* YAl2Si2 (P-3m1), at 2 GPa: DFT (PBEsol) ΔV/V0 -2.248 %
* hafnium zirconium tin sulfide (HfZr2SnS8) (I-4, No. 82), P = 1 GPa: DFT (PBEsol) ΔV/V0 -0.967 %
* hcp Mg, P = 8 GPa: r2SCAN meta-GGA ΔV/V0 -13.81 %
* titanium tantalum niobium nitride (TiTaNbN3) (P3m1, No. 156), P = 10 GPa: DFT (PBEsol) ΔV/V0 -2.839 %
* lanthanum yttrium gallium oxide (LaYGa2O6) (P4/mmm, No. 123), P = 3 GPa: DFT (PBE) ΔV/V0 -1.603 %
* strontium iridium nickel oxide (Sr2IrNiO6) (I4/m, No. 87), P = 16 GPa: DFT (PBE) (remark: doubtful) ΔV/V0 -8.986 %
* In2GaAlSe6 (P-6m2), at 1.5 GPa: DFT (PBEsol) ΔV/V0 -2.200 %
* HgMnSSe (P3m1, No. 156), P = 1 GPa: DFT (PBEsol) ΔV/V0 -1.654 %
* AlNbO4 (P-4m2), at 20 GPa: DFT (PBE) ΔV/V0 -8.880 %
* Ti2La3N3O4 (I-4m2, No. 119), P = 8 GPa: DFT (PBEsol) ΔV/V0 -3.848 %
* Bi2O2Te (R3m, No. 160), P = 6 GPa: rev-vdW-DF2 ΔV/V0 -9.470 %
* vanadium molybdenum silicide (VMo4Si10) (I4/mmm, No. 139), P = 2.5 GPa: DFT (PBEsol) ΔV/V0 -1.148 %
* Ag2Ge2O3 (R-3m, No. 166), P = 6 GPa: DFT (PBEsol) ΔV/V0 -5.819 %
* hafnium zirconium oxide (Hf2Zr3O10) (R-3m, No. 166), P = 6 GPa: DFT (PBEsol) ΔV/V0 -2.166 %
* LaYAl2O6 (P4/mmm), at 10 GPa: DFT (PBEsol) ΔV/V0 -4.213 %
* WHfS2Se2 (P3m1, No. 156), P = 1 GPa: PBE+D3(BJ) ΔV/V0 -2.125 %
* PbMg2SbBr3 (P4/mmm, No. 123), P = 0.5 GPa: DFT-LDA ΔV/V0 -1.204 %
* Co6MgGe3Si3 (P-6m2, No. 187), P = 6 GPa: DFT (PBE) ΔV/V0 -3.168 %
* strontium titanium nitride (SrTiN2) (P4/nmm, No. 129), P = 10 GPa: DFT (PBEsol) ΔV/V0 -6.472 %
* HfSiC2 (R3m, No. 160), P = 9 GPa: DFT (PBE) ΔV/V0 -4.949 %
* intermetallic Ti2TaCu3 (P3m1, No. 156), P = 15 GPa: DFT (PBEsol) ΔV/V0 -8.677 %
* AgLaOS (P3m1, No. 156), P = 1.5 GPa: DFT (PBEsol) ΔV/V0 -1.694 %
* intermetallic Ir2Cu3Al3 (P-6m2, No. 187), P = 2 GPa: DFT (PBE) ΔV/V0 -1.267 %
* NbSiC2 (P63mc, No. 186), P = 20 GPa: DFT (PBEsol) ΔV/V0 -8.110 %
* lithium tantalum niobium oxide (Li2TaNbO6) (R3, No. 146), P = 6 GPa: DFT (PBEsol) ΔV/V0 -6.044 %
* intermetallic CuIn2 (P-3m1, No. 164), P = 4 GPa: DFT (PBEsol) ΔV/V0 -5.512 %
* Zn3Cu3OS5 (P3m1, No. 156), P = 2 GPa: PBE+D3(BJ) ΔV/V0 -4.128 %
* t-NbLaO4, P = 6 GPa: DFT (PBE) ΔV/V0 -4.948 %
* titanium tantalum tungsten nitride (TiTaW2N4) (P3m1, No. 156), P = 1.5 GPa: DFT (PBE) ΔV/V0 -0.619 %
* cesium indium hafnium oxide (CsInHf2O6) (P4/mmm, No. 123), P = 3 GPa: DFT (PBE) ΔV/V0 -1.954 %
* AlB5N4P2 (P3m1, No. 156), P = 1 GPa: rev-vdW-DF2 ΔV/V0 -7.494 %
* Co2OS (P-6m2), at 10 GPa: DFT (PBEsol) ΔV/V0 -4.041 %